First-principles data

Holes in Sr3AgSbO6 (R-3c) was studied in HSE06 with spin–orbit coupling, where its thermopower at 900 K for a doping level of 1e+18 cm⁻³ equals 825 uV/K, its thermopower at 900 K for a doping level of 1e+19 cm⁻³ equals 627 uV/K, its thermopower at 900 K for a doping level of 1e+20 cm⁻³ equals 428 uV/K and its thermopower at 900 K for a doping level of 1e+21 cm⁻³ equals 229 uV/K.

Mobile holes (h⁺) in Ca3Al3SbSi2O14 (P321) was studied in HSE06 with spin–orbit coupling (remark: The holes are so heavy that they may hop rather than move in bands, which the calculation assumes), where its thermopower at 900 K for a doping level of 1e+18 cm⁻³ equals 868 uV/K, its thermopower at 900 K for a doping level of 1e+19 cm⁻³ equals 670 uV/K, its thermopower at 900 K for a doping level of 1e+20 cm⁻³ equals 472 uV/K and its thermopower at 900 K for a doping level of 1e+21 cm⁻³ equals 274 uV/K.

Electron carriers in tetragonal perovskite lead titanium oxide was studied in r2SCAN with spin–orbit coupling, where its thermopower at 900 K for a doping level of 1e+18 cm⁻³ equals -706 uV/K, its thermopower at 900 K for a doping level of 1e+19 cm⁻³ equals -508 uV/K, its thermopower at 900 K for a doping level of 1e+20 cm⁻³ equals -310 uV/K and its thermopower at 900 K for a doping level of 1e+21 cm⁻³ equals -119 uV/K.

Electrons in Ge5Te4S (Imm2) was studied in r2SCAN with spin–orbit coupling (remark: The undoped crystal's own electrons and holes change the coefficient by 10 μV/K or more up to 10¹⁹ per cm³ at 600 K and up to 10²⁰ at 900 K, and the second set's often at heavier doping and lower temperature too. Those values, of which some even have their sign reversed, hang on the gap, and on giving electrons and holes the same relaxation time. r2SCAN usually makes a gap too narrow. HSE06 gives these bands a gap of 0.47 eV), where its thermopower at 900 K for a doping level of 1e+18 cm⁻³ equals 91 uV/K, its thermopower at 900 K for a doping level of 1e+19 cm⁻³ equals -14 uV/K, its thermopower at 900 K for a doping level of 1e+20 cm⁻³ equals -274 uV/K and its thermopower at 900 K for a doping level of 1e+21 cm⁻³ equals -154 uV/K.

Within HSE06 with spin–orbit coupling, electron carriers in lead tetragermanate (PbGe4O9) (C2) is found to have a thermopower at 900 K for a doping level of 1e+18 cm⁻³ of -756 uV/K, a thermopower at 900 K for a doping level of 1e+19 cm⁻³ of -558 uV/K, a thermopower at 900 K for a doping level of 1e+20 cm⁻³ of -359 uV/K and a thermopower at 900 K for a doping level of 1e+21 cm⁻³ of -161 uV/K.

Holes in RbLiBr2 (Cmcm) was studied in r2SCAN with spin–orbit coupling, where its thermopower at 900 K for a doping level of 1e+18 cm⁻³ equals 770 uV/K, its thermopower at 900 K for a doping level of 1e+19 cm⁻³ equals 572 uV/K, its thermopower at 900 K for a doping level of 1e+20 cm⁻³ equals 373 uV/K and its thermopower at 900 K for a doping level of 1e+21 cm⁻³ equals 175 uV/K.

Electrons in Ba3ZnNb2O9 (P-3m1) was studied in HSE06 with spin–orbit coupling, where its thermopower at 900 K for a doping level of 1e+18 cm⁻³ equals -766 uV/K, its thermopower at 900 K for a doping level of 1e+19 cm⁻³ equals -568 uV/K, its thermopower at 900 K for a doping level of 1e+20 cm⁻³ equals -374 uV/K and its thermopower at 900 K for a doping level of 1e+21 cm⁻³ equals -195 uV/K.

Electron carriers in AgSnSeF (P4/nmm) was studied in HSE06 with spin–orbit coupling, where its thermopower at 900 K for a doping level of 1e+18 cm⁻³ equals -724 uV/K, its thermopower at 900 K for a doping level of 1e+19 cm⁻³ equals -527 uV/K, its thermopower at 900 K for a doping level of 1e+20 cm⁻³ equals -330 uV/K and its thermopower at 900 K for a doping level of 1e+21 cm⁻³ equals -143 uV/K.

Electron carriers in cesium silver sulfide CsAg3S2 (C2/m) was studied in r2SCAN with spin–orbit coupling (remark: The undoped crystal's own electrons and holes change the coefficient by 10 μV/K or more up to 10¹⁸ per cm³ at 900 K, and the second set's often at heavier doping and lower temperature too. Those values hang on the gap, and on giving electrons and holes the same relaxation time. r2SCAN usually makes a gap too narrow. HSE06 gives these bands a gap of 1.31 eV), where its thermopower at 900 K for a doping level of 1e+18 cm⁻³ equals -330 uV/K, its thermopower at 900 K for a doping level of 1e+19 cm⁻³ equals -287 uV/K and its thermopower at 900 K for a doping level of 1e+20 cm⁻³ equals -125 uV/K.

Mobile holes (h⁺) in 1:2 ordered perovskite barium calcium niobate was studied in r2SCAN with spin–orbit coupling, where its thermopower at 900 K for a doping level of 1e+18 cm⁻³ equals 850 uV/K, its thermopower at 900 K for a doping level of 1e+19 cm⁻³ equals 651 uV/K, its thermopower at 900 K for a doping level of 1e+20 cm⁻³ equals 453 uV/K and its thermopower at 900 K for a doping level of 1e+21 cm⁻³ equals 254 uV/K.

Within HSE06 with spin–orbit coupling, mobile holes (h⁺) in Li(NH3)I (Cmc21) is found to have a thermopower at 900 K for a doping level of 1e+18 cm⁻³ of 761 uV/K, a thermopower at 900 K for a doping level of 1e+19 cm⁻³ of 562 uV/K, a thermopower at 900 K for a doping level of 1e+20 cm⁻³ of 365 uV/K and a thermopower at 900 K for a doping level of 1e+21 cm⁻³ of 178 uV/K.

Within HSE06 with spin–orbit coupling, mobile holes (h⁺) in silver magnesium aluminum sulfide AgMg2AlS4 (I-42m) is found to have a thermopower at 900 K for a doping level of 1e+18 cm⁻³ of 816 uV/K, a thermopower at 900 K for a doping level of 1e+19 cm⁻³ of 618 uV/K, a thermopower at 900 K for a doping level of 1e+20 cm⁻³ of 420 uV/K and a thermopower at 900 K for a doping level of 1e+21 cm⁻³ of 223 uV/K.

Within r2SCAN with spin–orbit coupling, electron carriers in ZnSiP (C2/m) (remark: The undoped crystal's own electrons and holes change the coefficient by 10 μV/K or more up to 10¹⁹ per cm³ at 300 K, up to 10¹⁹ at 600 K and up to 10²⁰ at 900 K, and the second set's often at heavier doping and lower temperature too. Those values hang on the overlap, and on giving electrons and holes the same relaxation time. r2SCAN can close a real gap. HSE06 gives these bands a gap of 0.37 eV) is found to have a thermopower at 900 K for a doping level of 1e+18 cm⁻³ of -42 uV/K, a thermopower at 900 K for a doping level of 1e+19 cm⁻³ of -61 uV/K, a thermopower at 900 K for a doping level of 1e+20 cm⁻³ of -157 uV/K and a thermopower at 900 K for a doping level of 1e+21 cm⁻³ of -110 uV/K.

Holes in Mg6SeS5 (C2/m) was studied in r2SCAN with spin–orbit coupling, where its thermopower at 900 K for a doping level of 1e+18 cm⁻³ equals 772 uV/K, its thermopower at 900 K for a doping level of 1e+19 cm⁻³ equals 574 uV/K, its thermopower at 900 K for a doping level of 1e+20 cm⁻³ equals 377 uV/K and its thermopower at 900 K for a doping level of 1e+21 cm⁻³ equals 189 uV/K.

Within HSE06 with spin–orbit coupling, electron carriers in intermetallic BaZnPb (P63/mmc) is found to have a thermopower at 900 K for a doping level of 1e+18 cm⁻³ of -45 uV/K, a thermopower at 900 K for a doping level of 1e+19 cm⁻³ of -46 uV/K, a thermopower at 900 K for a doping level of 1e+20 cm⁻³ of -58 uV/K and a thermopower at 900 K for a doping level of 1e+21 cm⁻³ of -95 uV/K.

Within r2SCAN with spin–orbit coupling, mobile holes (h⁺) in indium aluminum fluoride In2AlF9 (P321) is found to have a thermopower at 900 K for a doping level of 1e+18 cm⁻³ of 885 uV/K, a thermopower at 900 K for a doping level of 1e+19 cm⁻³ of 686 uV/K, a thermopower at 900 K for a doping level of 1e+20 cm⁻³ of 488 uV/K and a thermopower at 900 K for a doping level of 1e+21 cm⁻³ of 289 uV/K.